| Compound | Symmetry | measured | Theory | Bulk modulus K [GPa] |
|---|---|---|---|---|
| CaTiO3 | Pm-3m | CaTiO3 (Pnma): bulk modulus 176 GPa | PET-OMAD-S (machine-learned potential) | 183 |
| Li2TlPb | Fm-3m | - | PET-OMat-S (machine-learned potential) | 31 |
| Nb<sub>4</sub>CN<sub>3</sub> | No. 221 | - | SevenNet-l3i5 (machine-learned potential) | 290 |
| ZnSiN<sub>2</sub> | No. 160 | - | GGA-PBEsol | 185 |